First-principles data

With r²SCAN, we obtain for Pt impurity in ScAl in Pm-3m (rich limits set by the pure elements or spontaneous vacancies, ignoring other compounds) (remark: this method missed its lab check; may not be converged with the cell's size; this route is in doubt) an activation energy for Sc-vacancy-mediated diffusion at equilibrium under Sc-rich conditions, referenced to the most stable site of 3.83 eV and an activation energy for Sc-vacancy-mediated diffusion at equilibrium under Al-rich conditions, referenced to the most stable site of 1.22 eV.